{"compound": "SnPuRbI6", "space_group": "P312", "method": "r2SCAN+rVV10", "closest Pu–I contact distance [Å]": 3.10, "closest Sn–I contact distance [Å]": 3.16, "closest Rb–I contact distance [Å]": 3.59}
{"compound": "Ni14SnSb", "space_group": "P4/mmm", "method": "DFT (r2SCAN)", "nearest-neighbour Ni–Ni distance [Å]": 2.45, "closest Ni–Sb contact distance [Å]": 2.55, "closest Ni–Sn contact distance [Å]": 2.55}
{"compound": "NiAs", "space_group": "P-6m2", "method": "DFT (r2SCAN)", "closest Ni–As contact distance [Å]": 2.42}
{"compound": "C6H14Cl3N2NaO8", "space_group": "P-1", "method": "r2SCAN+rVV10", "closest Na–O contact distance [Å]": 2.32}